Simulation summary

r²SCAN+rVV10 predicts that a free-standing (100) film of 2 cation layers cut from body-centred tetragonal (P42/mnm) ZnO (indexed on a 5.5 × 5.5 × 3.3 Å cell, bare) (remark: not checked against measurements) has a mean cation–O bond length for 3-coordinate O at the surface of 1.87 Å, an average Bader charge of surface O_3c of -1.25 e, a mean cation–O bond length for 4-coordinate O at the surface of 1.97 Å and an average Bader charge of surface O_4c of -1.26 e.
r²SCAN+rVV10 gives a polar o-phase (Pca21) Hf0.5Zr0.5O2 (001) film with 6 layers of metal ions and vacuum on both sides (polar axis c, Hf and Zr in alternate planes, with 2 × (O added as a peroxide) on each face per 26 Å² cell, faces named by its polarization as cut) (remark: not checked against measurements; the film left that phase as it relaxed, and what it became depends on the search) an average M–O_3c bond length on the negative polar face of 2.06 Å, an average Bader charge of 3-fold cation-coordinated oxygen at the negatively polarized surface of -1.29 e, an average M–O_4c bond length on the negative polar face of 2.23 Å, an average Bader charge of 4-fold cation-coordinated oxygen at the negatively polarized surface of -1.36 e, a mean bond length of peroxide O bound to 1 cation (at the polarization's negative face) of 2.01 Å and a mean Bader charge of peroxide O bound to 1 cation (at the polarization's negative face) of -0.51 e.